| formula | system | functional | remark | isotropic ⁶⁷Zn hyperfine coupling a [MHz] | axial ⁶⁷Zn hyperfine coupling b (A∥ = a + 2b) [MHz] |
|---|---|---|---|---|---|
| zincite (zinc(II) oxide) | Na–Ag defect pair (Na_{Zn}–Ag_{Zn}), charge 0, spin 1, about Cs symmetry, nucleus: Zn with 4 O at 1.95 to 1.96 Å, 3.35 Å from the atom with the most spin, mean of 2 alike | PBEsol on HSE06 geometries | the isotropic part lacks core polarization | -4.56 | -0.76 |